First-principles data

- Pt₂MgGa intermetallic (P4/mmm, No. 123): PET-OMat-S (machine-learned potential) bulk modulus 140 GPa
- Sr₃Zn₃Bi₂AsH₃ (R3, No. 146): GGA-PBEsol bulk modulus 47 GPa
- CaSiN₂ (I4̄2d, No. 122): PET-OMat-S+D3(BJ) (machine-learned potential) bulk modulus 137 GPa
- scandium palladium silicide (ScPd₂Si₂) (I4/mmm, No. 139): GGA-PBEsol bulk modulus 150 GPa
- zirconium vanadium carbide (ZrV₂C₂) (Immm, No. 71): GGA-PBEsol bulk modulus 205 GPa
- MoNi₂ intermetallic (Fd3̄m, No. 227): PET-OMat-S (machine-learned potential) bulk modulus 232 GPa
- yttrium gallium nitride (YGaN₂) (P3m1, No. 156): PET-OMat-S (machine-learned potential) bulk modulus 120 GPa
- RuRh₄Ga₅ intermetallic (P4/mmm, No. 123): GGA-PBEsol bulk modulus 215 GPa
- rubidium sodium lithium sulfide (RbNaLi₂S₂) (P4mm, No. 99): GGA-PBEsol bulk modulus 25 GPa
- CdGeTeO₆ (P312, No. 149): GGA-PBEsol bulk modulus 130 GPa
- barium strontium nickel silicide (Ba₃SrNi₄Si₄) (I4mm, No. 107): MACE-MPA-0 (machine-learned potential) bulk modulus 27 GPa
- CuHg2AlTe4 (Cm): MACE-MPA-0 (machine-learned potential) bulk modulus 38 GPa